Calculated properties

Formula; Space group; Case; Method; Strain energy [meV atom⁻¹]; Uniaxial normal stress (compression negative) [GPa]
hexagonal-diamond germanium; P6₃/mmc; +2% [112̄0] uniaxial strain; PBE; 2.843; 2.121